First-principles data

We ran r2SCAN+U on rubidium hexafluoromanganate(IV) (Rb2MnF6) in Fm-3m and found that its electron DOS mass mde is 5.0 m_e, its Nc at 300 K is 2.8e+20 cm^-3, its ΔE to next CB (same spin) is 0.12 eV, its E_CBM(opposite spin) − E_CBM is 0.69 eV, its effective hole mass is 39 m_e and its density-of-states mass md* for holes is 35 m_e.

We ran r2SCAN+rVV10 on ZrLa2Se5 in Pnma and found that its electron DOS mass mde is 0.81 m_e, its Nc at 300 K is 1.8e+19 cm^-3, its ΔE to next CB is 0.25 eV, its effective hole mass is 0.52 m_e, its density-of-states mass md* for holes is 0.52 m_e and its VB effective density of states at 300 K is 9.5e+18 cm^-3.

When Cu2BiYO2S2 in P4mm is calculated with r2SCAN, the electron DOS mass mde is 0.32 m_e, the Nc at 300 K is 4.6e+18 cm^-3, the ΔE to next CB is 1.16 eV, the effective hole mass is 2.4 m_e, the density-of-states mass md* for holes is 5.5 m_e and the VB effective density of states at 300 K is 3.3e+20 cm^-3.

When CuCrSbO6 in P42nm is calculated with r2SCAN+U, the electron DOS mass mde is 2.4 m_e, the Nc at 300 K is 9.4e+19 cm^-3, the ΔE to next CB (same spin) is 0.06 eV, the E_CBM(opposite spin) − E_CBM is 2.09 eV, the effective hole mass is 5.0 m_e and the density-of-states mass md* for holes is 7.1 m_e.

We ran r2SCAN+rVV10 on BaY2PdSe4 in Cmcm and found that its electron DOS mass mde is 1.4 m_e, its Nc at 300 K is 4.1e+19 cm^-3, its ΔE to next CB is 0.00 eV, its effective hole mass is 1.0 m_e, its density-of-states mass md* for holes is 1.2 m_e and its VB effective density of states at 300 K is 3.4e+19 cm^-3.

When YbBr2 in Pbca is calculated with r2SCAN+rVV10, the electron DOS mass mde is 0.29 m_e, the Nc at 300 K is 3.9e+18 cm^-3, the ΔE to next CB is 0.47 eV and the energy separation between the two highest valence bands is 0.00 eV.

When UCeNa2Te4 in P2/m is calculated with r2SCAN+rVV10, the electron DOS mass mde is 3.1 m_e, the Nc at 300 K is 1.4e+20 cm^-3, the ΔE to next CB (same spin) is 0.00 eV, the effective hole mass is 5.5 m_e, the density-of-states mass md* for holes is 7.9 m_e and the VB effective density of states at 300 K is 5.6e+20 cm^-3.

We ran r2SCAN on AlCeSrS4 in P21/m and found that its electron DOS mass mde is 32 m_e, its Nc at 300 K is 4.5e+21 cm^-3, its ΔE to next CB (same spin) is 0.00 eV, its density-of-states mass md* for holes is 22 m_e, its VB effective density of states at 300 K is 2.6e+21 cm^-3 and its energy offset ΔE to the next same-spin valence band is 0.04 eV.

We ran r2SCAN on ZnCdMg30O32 in P4/mmm and found that its electron DOS mass mde is 0.39 m_e, its Nc at 300 K is 6e+18 cm^-3, its ΔE to next CB is 2.23 eV, its effective hole mass is 1.7 m_e, its density-of-states mass md* for holes is 3.4 m_e and its VB effective density of states at 300 K is 1.6e+20 cm^-3.

When C13H14F2N6O2 in P-1 is calculated with r2SCAN+rVV10, the electron DOS mass mde is 3.4 m_e, the Nc at 300 K is 1.6e+20 cm^-3, the ΔE to next CB is 0.03 eV, the effective hole mass is 7.0 m_e, the density-of-states mass md* for holes is 10 m_e and the VB effective density of states at 300 K is 8.3e+20 cm^-3.

When CrNaP2S7 in C2 is calculated with r2SCAN, the electron DOS mass mde is 9.7 m_e, the Nc at 300 K is 7.5e+20 cm^-3, the ΔE to next CB (same spin) is 0.10 eV, the effective hole mass is 4.7 m_e, the density-of-states mass md* for holes is 3.8 m_e and the VB effective density of states at 300 K is 1.8e+20 cm^-3.

When breathing pyrochlore Cr4InLiO8 is calculated with r2SCAN+U, the electron DOS mass mde is 1.3 m_e, the Nc at 300 K is 3.5e+19 cm^-3, the ΔE to next CB (same spin) is 0.03 eV, the effective hole mass is 4.2 m_e, the density-of-states mass md* for holes is 5.2 m_e and the VB effective density of states at 300 K is 3e+20 cm^-3.

We ran r2SCAN on Eu2SiS4 in P21/m and found that its electron DOS mass mde is 0.42 m_e, its Nc at 300 K is 6.8e+18 cm^-3, its ΔE to next CB (same spin) is 0.71 eV, its E_CBM(opposite spin) − E_CBM is 0.48 eV, its density-of-states mass md* for holes is 15 m_e and its VB effective density of states at 300 K is 1.5e+21 cm^-3.

When Ba4YCo3O12 in Cm is calculated with r2SCAN+U, the electron DOS mass mde is 8.5 m_e, the Nc at 300 K is 6.2e+20 cm^-3, the ΔE to next CB (same spin) is 0.21 eV, the E_CBM(opposite spin) − E_CBM is 0.81 eV, the effective hole mass is 4.2 m_e and the density-of-states mass md* for holes is 4.5 m_e.

We ran r2SCAN+U on MoCrO4 in C2/c and found that its electron DOS mass mde is 3.0 m_e, its Nc at 300 K is 1.3e+20 cm^-3, its ΔE to next CB (same spin) is 0.21 eV, its E_CBM(opposite spin) − E_CBM is 0.38 eV, its effective hole mass is 2.2 m_e and its density-of-states mass md* for holes is 1.6 m_e.

When C20H12Cd3N2O12 in P-1 is calculated with r2SCAN+rVV10, the electron DOS mass mde is 3.6 m_e, the Nc at 300 K is 1.7e+20 cm^-3, the ΔE to next CB is 0.18 eV, the effective hole mass is 5.9 m_e, the density-of-states mass md* for holes is 7.8 m_e and the VB effective density of states at 300 K is 5.5e+20 cm^-3.